* aqueous cleavage of the Si-Si bond of SiH(NH2)2-SiH3 (a cluster model of silicon-rich nitride) by water, associative pathway in pure water, 3 extra explicit H2O: DLPNO-CCSD(T)/CBS//B3LYP-D4 plus ωB97M-V/SMD solvation (remark: this method missed its lab check) activation free energy at 25 °C (largest rise from the reactants or any earlier minimum) 85.3 kJ/mol, log10 k (Eyring, per bond, k in s⁻¹, 25 °C, pure water) -2.1
* aqueous cleavage of the Si-H bond of Si-H at a corner of a ten-atom cage cut from silicon and capped with H, as on a (111) face (a cluster model of silicon) by HF2⁻ with NH4⁺, 3 extra explicit H2O, [preassociated etchant] = 1 M, direct route, no adduct: r2SCAN-D4/SMD//B3LYP-D4 (remark: this method missed its lab check) activation free energy at 25 °C (largest rise from the reactants or any earlier minimum) 108.0 kJ/mol, lg(k/s⁻¹) per bond from Eyring theory at 25 °C and c(preassociated etchant) = 1 mol/L -6.1
* aqueous cleavage of the B-O bond of B(OH)2-OPO(OH)2 (a cluster model of borophosphosilicate glass) by H3PO4, extra explicit waters: 3, etchant: 1 M, mechanism: associative: r2SCAN-D4/SMD//B3LYP-D4 (remark: this method missed its lab check; a lower path may exist) activation free energy at 25 °C (largest rise from the reactants or any earlier minimum) 21.3 kJ/mol, log10 of the Eyring rate constant per bond (s⁻¹) at 25 °C and 1 M etchant 9.1
* reaction SiH2(SiH3)-SiH3 + F⁻ (Si-Si cleavage, aqueous, Si cluster model), extra explicit waters: 4, etchant: 1 M, mechanism: associative: LC-ωPBE-D3(BJ)/SMD//B3LYP-D4 (remark: this method missed its lab check) activation free energy at 25 °C (largest rise from the reactants or any earlier minimum) 122.0 kJ/mol, log10 of the Eyring rate constant per bond (s⁻¹) at 25 °C and 1 M etchant -8.6
* aqueous Si-O scission with H3PO4 as the etching species (Si(OSiH3)(OH)2-OSiH3 cluster for SiO2), 1 M etchant, 6 more waters treated explicitly, associative channel, distinct from the lowest-lying path found: PBE0-D3(BJ)/SMD//B3LYP-D4 (remark: this method missed its lab check) activation free energy at 25 °C (largest rise from the reactants or any earlier minimum) 69.1 kJ/mol
* aqueous Zr-O scission with HF as the etching species (Zr(OH)3-OZr(OH)3 cluster for ZrO2), 4 additional explicit H₂O, etchant at 1 mol L⁻¹, path starting with binding of the new group at the metal center: PBE0-D3(BJ)/SMD//B3LYP-D4 (remark: this method missed its lab check; the metal has fewer neighbors than in many solids, so may react far more easily than its film; the metal may hold too few waters; ωB97M-V's barriers on metals are below measured ones; forms with a further bridge, which can be much lower, were left out) activation free energy at 25 °C (largest rise from the reactants or any earlier minimum) 47.1 kJ/mol, log10 of the Eyring rate constant per bond (s⁻¹) at 25 °C and 1 M etchant 4.5
* [Al(OH)3-OSi(OH)3]⁻ + HF2⁻ reaction (Al–O bond cleavage, aqueous, cluster model of Al silicate), microsolvated by 3 additional H2O, etchant at 1 M, associative route (new group binds the metal first), not the lowest identified: LC-ωPBE-D3(BJ)/SMD//B3LYP-D4 (remark: this method missed its lab check; continuum solvation is poor at so high a charge; the metal has fewer neighbors than in many solids, so may react far more easily than its film; the metal may hold too few waters; ωB97M-V's barriers on metals are below measured ones; forms with a further bridge, which can be much lower, were left out) activation free energy at 25 °C (largest rise from the reactants or any earlier minimum) 48.6 kJ/mol
* silicon–silicon bond cleavage of Si(OH)3–SiH2CH3 by HF2⁻ in water, modelling carbon-doped silicon, extra explicit waters: 3, etchant: 1 M, mechanism: associative: ωB97M-V/SMD//B3LYP-D4 (remark: this method missed its lab check) activation free energy at 25 °C (largest rise from the reactants or any earlier minimum) 84.8 kJ/mol, log10 of the Eyring rate constant per bond (s⁻¹) at 25 °C and 1 M etchant -2.1, log_10 of the per-bond second-order Eyring rate constant (M⁻¹ s⁻¹) at 25 °C in the dilute limit -2.1